Calculated properties

[vdW-DF3-opt2] Ti2VMo5 (space group I4/mmm), Nb substituting for V, 1 in 4 (remark: doubtful: it includes the strain energy of another functional's geometry): energy of substitution = -0.08 eV